DFT results

cubic RhSnZr6 in Pm-3, No. 200 by r²SCAN -> unit cell dimension a 5.523 Å
triclinic Al2Ga2NP3 in P1, No. 1, neutral phosphorus-site vacancy (V_P) (site 2 of 3), 32-atom cell, from the pure elements by r²SCAN+D3(BJ) -> formation energy E_f 3.02 eV